DFT results

When a H interstitial in Ba1 S4 Sn1 Zn1 (space group Fdd2) (at the allowed chemical potentials that minimize its formation energy) is calculated with r2SCAN+rVV10 with HSE06 band edges, the midgap formation energy is 1.21 eV.
We ran DFT-r2SCAN on a (101)-oriented surface of B1 Nb1 O4 (space group I41/amd) (terminated by BO over O) and found that its surface energy γ is 0.91 J/m^2.
We ran r2SCAN with HSE06 band edges on a Mg vacancy in Ge1 Mg2 N4 Si1 (space group Pmn21) (at the allowed chemical potentials that minimize its formation energy) and found that its midgap formation energy is 4.78 eV.
When Li incorporated on the Ca sublattice in ordered Ba0.5Ca0.5O (space group Pnma) is calculated with r2SCAN with HSE06 band edges (remark: further charges may be stable), the acceptor level (0/-) above Ev is 0.86 eV and the acceptor level (0/-) below Ec is 3.40 eV.
We ran DFT-HSE06 on a (01-1)-oriented surface of Br1 Lu1 Mo1 O4 (space group P-1) (terminated by O over Br and Lu, from the bulk band edges) and found that its ionization potential (IP) is 8.28 eV.
We ran r2SCAN+rVV10 with HSE06 band edges on a Cl vacancy in Cl2 Nb1 Se2 (space group P-1) (2i site, fractional coordinates 0.42, 0.85, 0.22, growth regime where this defect forms most readily) and found that its midgap formation energy is 1.72 eV.
We ran r2SCAN+U on a (100)-oriented surface of Ba3 Cr1 O5 (space group I4/mcm) (terminated by Ba over 2 O) (remark: The ionisation energy lies outside the usual range, so it may be wrong) and found that its mean tensile surface stress (τ11 + τ22)/2 is 0.5 N/m.
We ran DFT-r2SCAN on a (110)-oriented surface of Nb2 Pt3 (space group Immm) (terminated by Nb2 Pt3 over Nb2 Pt3) and found that its vacuum work function is 4.86 eV.
We ran DFT-r2SCAN on a (0001)-oriented surface of Pd1 Sn1 U1 (space group P63/mmc) (terminated by half a layer of U over PdSn) and found that its vacuum work function is 2.96 eV.
When a (101)-oriented surface of As3 Cd4 Cs1 (space group P4/mmm) (terminated by half a layer of Cs over Cd, from the bulk band edges) is calculated with DFT-HSE06, the E_vac − E_CBM is 2.79 eV.
We ran r2SCAN+rVV10 on a random alloy of Si0.625Cr0.375Se2 (space group P21/c) and found that its enthalpy of formation is -0.42 eV/atom.
We ran DFT-r2SCAN on a (110)-oriented surface of Ir1 O6 Pd1 Sr3 (space group C2/c) (terminated by SrO over O, from the bulk band edges) and found that its ionization potential (IP) is 3.49 eV.
We ran DFT-r2SCAN on dilute Ba incorporated on the Ti sublattice in B4 Ti3 (space group Immm) and found that its dissolution enthalpy under solute-saturated conditions is 7.62 eV and its volume change of the host lattice is 9.9 Å³ per solute atom.
When antisite Zn on the S sublattice in P2 S8 Zn3 (space group P-4n2) (8i site, fractional coordinates 0.02, 0.75, 0.86, growth regime where this defect forms most readily) is calculated with r2SCAN with HSE06 band edges, the defect formation energy of the +4 charge state for EF at the valence band edge is 0.49 eV, the defect formation energy of the +3 charge state for EF at the valence band edge is 0.03 eV, the defect formation energy of the +2 charge state for EF at the valence band edge is 0.01 eV, the defect formation energy of the +1 charge state for EF at the valence band edge is 2.26 eV, the defect formation energy of the 0 charge state for EF at the valence band edge is 4.41 eV and the defect formation energy of the -1 charge state for EF at the valence band edge is 7.04 eV.
When a complex of Be incorporated on the Si sublattice and B incorporated on the C sublattice in 4H-carborundum is calculated with DFT-HSE06 (remark: B_C–Be_Si can rearrange into a lower defect), the complex binding energy (EF = Ev + Eg/2, positive if bound) is 0.29 eV, the complex binding energy (n-type limit, EF = Ec, positive if bound) is -1.65 eV and the complex binding energy (neutral pair from neutral constituents, positive if bound) is 1.71 eV.
We ran DFT-HSE06 on the (001) surface of Be2Sn2As3P (space group C2) (ending in half a plane of P over Be, from the bulk band edges) and found that its E_vac − E_CBM is 3.70 eV.
We ran r2SCAN+rVV10 with HSE06 band edges on a H interstitial in Ga1 Se2 (space group P1) and found that its donor level (+/0) above Ev is 0.72 eV, its donor level (+/0) below Ec is 0.88 eV, its acceptor level (0/-) above Ev is 1.14 eV and its acceptor level (0/-) below Ec is 0.46 eV.
We ran DFT-r2SCAN on a (110)-oriented surface of inverse Heusler Fe2NiSi (terminated by Fe2NiSi over Fe2NiSi) and found that its local magnetic moment of the topmost Ni atoms is 0.45 μ_B.
When a neutral La vacancy in Bi1 La1 O4 (space group P21/c) (μ_La at the La-rich limit) is calculated with DFT-r2SCAN, the defect formation energy without geometry optimisation is 16.39 eV and the ΔM_tot is 1 μ_B.
We ran DFT-r2SCAN on a (311)-oriented surface of rock-salt lanthanum mononitride (terminated by half a layer of La over N, from the bulk band edges) and found that its E_vac − E_CBM is 1.83 eV.
We ran DFT-HSE06 on a complex of Sn incorporated on the Ga sublattice and Hf incorporated on the Ga sublattice in monoclinic gallium sesquioxide and found that its complex binding energy (Fermi level at the host's own trapped hole's level, positive if bound) is -0.43 eV, its complex binding energy (EF = Ev + Eg/2, positive if bound) is -0.43 eV, its complex binding energy (n-type limit, EF = Ec, positive if bound) is -0.43 eV and its complex binding energy (neutral pair from neutral constituents, positive if bound) is -0.43 eV.
We ran DFT-r2SCAN on a complex of In incorporated on the Hf sublattice and C incorporated on the O sublattice in monoclinic hafnium(IV) oxide (space group P21/c) and found that its transition level (0/3-) above Ev is 2.49 eV.
We ran DFT-r2SCAN on a (11-1)-oriented surface of O8 Ta2 Zn3 (space group C2/c) (terminated by 2 O over Zn and ZnTaO, from the bulk band edges) and found that its ionization potential (IP) is 7.89 eV.
When a (121)-oriented surface of Au4 Ge4 La3 (space group Immm) (terminated by Au over Ge) is calculated with DFT-r2SCAN, the mean tensile surface stress (τ11 + τ22)/2 is 0.7 N/m.
When At1 Mn1 S1 (space group Pmmn) is calculated with r2SCAN+rVV10, the E_exf is 19.4 meV Å⁻², the E_exf per atom is 59 meV atom⁻¹, the density of states D(EF) of the free-standing layer is 0.66 per eV per atom, the work function W of the 2D sheet is 5.44 eV and the geometric thickness of one layer (without vdW radii) is 6.19 angstrom.
When Al on Ge's site in chalcopyrite CdGeAs2 (space group I-42d) (in the growth that favours it most) is calculated with r2SCAN+rVV10 with HSE06 band edges, the midgap formation energy is 0.28 eV.
We ran r2SCAN+rVV10 on a (010)-oriented surface of CrO3 (chromic anhydride) (space group Ama2) (terminated by O over O) and found that its surface energy γ is 0.19 J/m^2.
We ran DFT-HSE06 on Si on Al's site next to interstitial H in zinc-blende AlAs (space group F-43m) and found that its net spin magnetic moment ms at defect charge +2 is 0 μ_B and its net spin magnetic moment ms at defect charge 0 is 0 μ_B.
We ran r2SCAN with HSE06 band edges on Pa3 Rh3 Sb4 (space group I-43d) (remark: only lower bounds) and found that its Fermi-level limit for hole doping measured upward from the top of the valence band is -0.38 eV and its n-type doping limit (E_CBM − EF) is -0.43 eV.
We ran DFT-HSE06 on a H interstitial in ordered Hg0.5Zn0.5Te (space group P-4m2) and found that its donor level (+/0) above Ev is 0.97 eV and its donor level (+/0) below Ec is 0.00 eV.
We ran DFT-r2SCAN on a complex of Sn incorporated on the Ga sublattice and Li incorporated on the Ga sublattice in GaN (gallium mononitride) and found that its lowest energy found relative to the nearest-neighbour configuration for defects 4.5 Å apart in charge state -1 is 0.29 eV.
We ran r2SCAN with HSE06 band edges on an O vacancy in Al1 B3 Ba3 O9 (space group R-3) (on the 18f position with (x, y, z) = (0.04, 0.14, 0.38)) and found that its transition level (2+/0) above Ev is 3.91 eV, its transition level (2+/0) below Ec is 2.43 eV, its acceptor level (0/-) above Ev is 5.63 eV, its acceptor level (0/-) below Ec is 0.71 eV, its double acceptor level (-/2-) above Ev is 6.14 eV and its double acceptor level (-/2-) below Ec is 0.20 eV.